DFT results

Formula & System & Method & Remark & Result \\
\hline
Zn-site-doped ZnO (P63mc, [In]/([In]+[Zn]) = 2.78%, N_In = 1.2×10²¹ cm⁻³) & periodic dopants in charge state q = 0, undoped lattice parameters from r2SCAN & r2SCAN & not checked against measurements & change from spin-orbit coupling in the Fermi level's depth in the band (undoped host with as many electrons in rigid bands) 0.001 eV \\
c-Si (Fd-3m) at a substitutional B doping level of 2.3×10²⁰ cm⁻³ (atomic fraction 0.463%) & periodic dopants in charge state q = 0, undoped lattice parameters from r2SCAN & r2SCAN & not checked against measurements & change from spin-orbit coupling in the Fermi level's depth in the band (undoped host with as many holes in rigid bands) 0.015 eV \\
InAs (space group F-43m) doped with Zn to 1.1×10²¹ cm⁻³ (6.25% substitution of In) & neutral dopants in a periodic supercell, undoped r2SCAN+rVV10 lattice parameters & r2SCAN & not checked against measurements & change from spin-orbit coupling in the Fermi level's depth in the band (undoped host with as many holes in rigid bands) 0.102 eV \\
β-Ga2O3 (C2/m) with Ta on 2.5% of the Ga sites (9.5×10²⁰ cm⁻³) & periodic array of neutral dopants, site beside 6 O, at the undoped r2SCAN lattice & r2SCAN & not checked against measurements & change from spin-orbit coupling in the Fermi level's depth in the band (undoped host with as many electrons in rigid bands) 0.000 eV \\
P-doped Si3Ge (P-4m2, 3.12% of Ge sites substituted, 3.8×10²⁰ cm⁻³) & ordered alloy, periodic dopants in charge state q = 0, undoped lattice parameters from r2SCAN & r2SCAN & not checked against measurements & change from spin-orbit coupling in the Fermi level's depth in the band (undoped host with as many electrons in rigid bands) -0.001 eV \\
P-4m2 phase of Si3Ge with bismuth substituted for 6.25% of its germanium atoms (7.5×10²⁰ dopants per cm³) & ordered alloy, periodic dopants in charge state q = 0, undoped lattice parameters from r2SCAN & r2SCAN & not checked against measurements & change from spin-orbit coupling in the Fermi level's depth in the band (undoped host with as many electrons in rigid bands) 0.000 eV \\
4H-SiC (P63mc) doped with antimony to 1.0×10²¹ cm⁻³ (2.08% of the silicon sites) & periodic array of neutral dopants, site beside 4 C (hexagonal), at the undoped r2SCAN lattice, site symmetry 3m & r2SCAN & not checked against measurements; another form is close in energy, and other methods may prefer it & change from spin-orbit coupling in the Fermi level's depth in the band (undoped host with as many electrons in rigid bands) 0.000 eV \\
Se-doped InP (F-43m, 7.3×10²⁰ cm⁻³, 3.7% of P sites substituted) & neutral dopants in a periodic supercell, undoped r2SCAN+rVV10 lattice parameters & r2SCAN & not checked against measurements & change from spin-orbit coupling in the Fermi level's depth in the band (undoped host with as many electrons in rigid bands) -0.002 eV \\
germanium (space group Fd-3m) with a substitutional thallium concentration of 1.4×10²¹ atoms/cm³ (3.12 at.%) & periodic array of neutral dopants, at the undoped r2SCAN lattice, conduction band edge taken at L & r2SCAN & not checked against measurements & change from spin-orbit coupling in the Fermi level's depth in the band (undoped host with as many holes in rigid bands) 0.092 eV \\
Zn-doped GaAs (F-43m, 8.1×10²⁰ cm⁻³, 3.7% of Ga sites substituted) & periodic dopants in charge state q = 0, undoped lattice parameters from r2SCAN & r2SCAN & not checked against measurements & change from spin-orbit coupling in the Fermi level's depth in the band (undoped host with as many holes in rigid bands) 0.097 eV \\
3C-SiC (F-43m) with Bi on 3.12% of the C sites (1.5×10²¹ cm⁻³) & periodic array of neutral dopants, at the undoped r2SCAN lattice & r2SCAN & not checked against measurements & change from spin-orbit coupling in the Fermi level's depth in the band (undoped host with as many electrons in rigid bands) 0.000 eV \\
P-4m2 phase of Si3Ge with tellurium substituted for 2.08% of its silicon atoms (7.5×10²⁰ dopants per cm³) & ordered alloy, periodic array of neutral dopants, site beside 2 Si and 2 Ge, at the undoped r2SCAN lattice, site symmetry mm2 & r2SCAN & not checked against measurements; another form is close in energy, and other methods may prefer it & change from spin-orbit coupling in the Fermi level's depth in the band (undoped host with as many electrons in rigid bands) 0.000 eV \\
F-43m 3C-SiC with 0.926% P occupancy of the Si site (4.5×10²⁰ cm⁻³) & periodic dopants in charge state q = 0, undoped lattice parameters from r2SCAN & r2SCAN & not checked against measurements & change from spin-orbit coupling in the Fermi level's depth in the band (undoped host with as many electrons in rigid bands) -0.001 eV \\
Si3Ge (P-4m2) with Ga on 1.04% of the Si sites (3.8×10²⁰ cm⁻³) & ordered alloy, periodic array of neutral dopants, site beside 2 Si and 2 Ge, at the undoped r2SCAN lattice, site symmetry mm2 & r2SCAN & not checked against measurements; another form is close in energy, and other methods may prefer it & change from spin-orbit coupling in the Fermi level's depth in the band (undoped host with as many holes in rigid bands) 0.036 eV \\
As-doped 2H-WS2 (P63/mmc) with 1% of S sites substituted (3.7×10²⁰ cm⁻³) & regular array of neutral impurities in a bulk layered crystal clamped at its undoped r2SCAN+rVV10 lattice & r²SCAN on r²SCAN+rVV10 geometries & not checked against measurements & change from spin-orbit coupling in the Fermi level's depth in the band (undoped host with as many holes in rigid bands) -0.001 eV \\
monoclinic β-Ga2O3 (C2/m) with 2.5% of the Ga atoms replaced by Zr (9.5×10²⁰ cm⁻³) & periodic array of neutral dopants, site beside 6 O, at the undoped r2SCAN lattice & r2SCAN & not checked against measurements & change from spin-orbit coupling in the Fermi level's depth in the band (undoped host with as many electrons in rigid bands) 0.000 eV \\
As-doped 2H-WS2 (P63/mmc) with 1.56% of S sites substituted (5.7×10²⁰ cm⁻³) & regular array of neutral impurities in a bulk layered crystal clamped at its undoped r2SCAN+rVV10 lattice & r²SCAN on r²SCAN+rVV10 geometries & not checked against measurements & change from spin-orbit coupling in the Fermi level's depth in the band (undoped host with as many holes in rigid bands) -0.001 eV \\
P-4m2 phase of Si3Ge with arsenic substituted for 6.25% of its germanium atoms (7.5×10²⁰ dopants per cm³) & ordered alloy, periodic dopants in charge state q = 0, undoped lattice parameters from r2SCAN & r2SCAN & not checked against measurements & change from spin-orbit coupling in the Fermi level's depth in the band (undoped host with as many electrons in rigid bands) 0.000 eV \\
SiGe (F-43m) with B on 3.12% of the Ge sites (7.3×10²⁰ cm⁻³) & ordered alloy, periodic array of neutral dopants, at the undoped r2SCAN lattice & r2SCAN & not checked against measurements & change from spin-orbit coupling in the Fermi level's depth in the band (undoped host with as many holes in rigid bands) 0.055 eV \\
P-4m2 phase of Si3Ge with arsenic substituted for 2.08% of its germanium atoms (2.5×10²⁰ dopants per cm³) & ordered alloy, periodic dopants in charge state q = 0, undoped lattice parameters from r2SCAN & r2SCAN & not checked against measurements & change from spin-orbit coupling in the Fermi level's depth in the band (undoped host with as many electrons in rigid bands) 0.000 eV \\
c-Ge (Fd-3m) at a substitutional Ga doping level of 2.0×10²⁰ cm⁻³ (atomic fraction 0.463%) & periodic array of neutral dopants, at the undoped r2SCAN lattice, conduction band edge taken at L & r2SCAN & not checked against measurements & change from spin-orbit coupling in the Fermi level's depth in the band (undoped host with as many holes in rigid bands) 0.084 eV \\
Sn-doped GaAs (F-43m, 3.4×10²⁰ cm⁻³, 1.56% of Ga sites substituted) & periodic dopants in charge state q = 0, undoped lattice parameters from r2SCAN & r2SCAN & not checked against measurements & change from spin-orbit coupling in the Fermi level's depth in the band (undoped host with as many electrons in rigid bands) -0.001 eV \\
2H-WS2 (P63/mmc) with Cl on 1.56% of the S sites (5.7×10²⁰ cm⁻³) & bulk layered crystal, periodic array of neutral dopants, at the undoped r2SCAN+rVV10 lattice & r²SCAN on r²SCAN+rVV10 geometries & not checked against measurements & change from spin-orbit coupling in the Fermi level's depth in the band (undoped host with as many electrons in rigid bands) -0.004 eV \\
2H-phase MoTe2 (P63/mmc) with 12.5% substitution of Ta for Mo (dopant density 1.6×10²¹ cm⁻³) & regular array of neutral impurities in a bulk layered crystal clamped at its undoped r2SCAN+rVV10 lattice & r²SCAN on r²SCAN+rVV10 geometries & not checked against measurements & change from spin-orbit coupling in the Fermi level's depth in the band (undoped host with as many holes in rigid bands) -0.008 eV \\
3C polytype of SiC (F-43m) with antimony substituting for 3.7% of the silicon at a dopant density of 1.8×10²¹ cm⁻³ & periodic dopants in charge state q = 0, undoped lattice parameters from r2SCAN & r2SCAN & not checked against measurements & change from spin-orbit coupling in the Fermi level's depth in the band (undoped host with as many electrons in rigid bands) 0.000 eV \\
Zn-site-doped ZnO (P63mc, [La]/([La]+[Zn]) = 6.25%, N_La = 2.6×10²¹ cm⁻³) & periodic dopants in charge state q = 0, undoped lattice parameters from r2SCAN & r2SCAN & not checked against measurements & change from spin-orbit coupling in the Fermi level's depth in the band (undoped host with as many electrons in rigid bands) 0.000 eV \\
tungsten-doped SnO2 (space group P42/mnm) with 4.17% of the tin substituted (1.1×10²¹ dopant atoms/cm³) & periodic dopants in charge state q = 0, undoped lattice parameters from r2SCAN & r2SCAN & not checked against measurements; dopant states pin the Fermi level, so the carrier count is an estimate & change from spin-orbit coupling in the Fermi level's depth in the band (undoped host with as many electrons in rigid bands) -0.001 eV \\
In2O3 (cubic, Ia-3) with a substitutional Sn content of 9.5×10²⁰/cm³ (3.12% of In lattice sites) & periodic array of neutral dopants, site beside 6 O, at the undoped r2SCAN lattice, site symmetry -3 & r2SCAN & not checked against measurements; another form is close in energy, and other methods may prefer it & change from spin-orbit coupling in the Fermi level's depth in the band (undoped host with as many electrons in rigid bands) -0.001 eV \\
Al-doped SiGe (F-43m, 7.3×10²⁰ cm⁻³, 3.12% of Ge sites substituted) & ordered alloy, periodic dopants in charge state q = 0, undoped lattice parameters from r2SCAN & r2SCAN & not checked against measurements & change from spin-orbit coupling in the Fermi level's depth in the band (undoped host with as many holes in rigid bands) 0.055 eV \\
Be-doped InAs (F-43m, 5.6×10²⁰ cm⁻³, 3.12% of In sites substituted) & neutral dopants in a periodic supercell, undoped r2SCAN+rVV10 lattice parameters & r2SCAN & not checked against measurements & change from spin-orbit coupling in the Fermi level's depth in the band (undoped host with as many holes in rigid bands) 0.095 eV \\
4H polytype of SiC (P6₃mc) in which phosphorus occupies 1.56% of the carbon sites (7.6×10²⁰ dopants per cm³) & periodic array of neutral dopants, site beside 4 Si (hexagonal), at the undoped r2SCAN lattice, site symmetry 3m & r2SCAN & not checked against measurements; another form is close in energy, and other methods may prefer it & change from spin-orbit coupling in the Fermi level's depth in the band (undoped host with as many electrons in rigid bands) 0.000 eV \\
P42/mnm SnO2 containing 5.7×10²⁰ Nb atoms/cm³ in place of 2.08% of the Sn atoms & periodic dopants in charge state q = 0, undoped lattice parameters from r2SCAN & r2SCAN & not checked against measurements; dopant states pin the Fermi level, so the carrier count is an estimate & change from spin-orbit coupling in the Fermi level's depth in the band (undoped host with as many electrons in rigid bands) -0.001 eV \\